Calculated properties

- 3C-silicon carbide, P–vacancy complex (P_Si–Vac_Si), 3C polytype, charge 0, spin 3/2, about Cs symmetry, nucleus: Si with 4 C at 1.83 to 1.92 Å, 4.91 Å from the atom with the most spin, mean of 2 alike: PBEsol on HSE06 geometries (remark: the isotropic part lacks core polarization) isotropic ²⁹Si hyperfine coupling a 7.35 MHz, axial ²⁹Si hyperfine coupling b (A∥ = a + 2b) -0.19 MHz
- silicon, Pt–Zn complex (Pt_Si–Zn_Si), charge -1, spin 1/2, about Cs symmetry, nucleus: Si with 4 Si at 2.36 Å, 5.99 Å from the atom with the most spin, mean of 2 alike: DD-PBE0 on HSE06 geometries (remark: sensitive to the k-mesh; the isotropic part lacks core polarization) isotropic ²⁹Si hyperfine coupling a -20.1 MHz, axial ²⁹Si hyperfine coupling b (A∥ = a + 2b) -2.13 MHz